With r²SCAN+rVV10, we obtain for the reaction O-Mn(iPr-amd)* + H2O + H2O → O-Mn(OH)* + HiPr-amd + H2O (co-reactant's ligand exchange; following O-H* + Mn(iPr-amd)2 → O-Mn(iPr-amd)* + HiPr-amd; the grafted Mn is bonded to one O and one OH of the surface; iPr-amd = N,N'-diisopropylacetamidinato) on α-cristobalite SiO2(101) with 4.9 single silanols per nm² (1.63 nm² cell) a Bader charge of the reacting Mn atom at the transition state of 1.50 e.